Calculated properties

SrAuZn3 (I4mm), (100) surface, 8.5 Å film by r²SCAN => density of states within about 0.2 eV of the Fermi level 0.538 states/eV per atom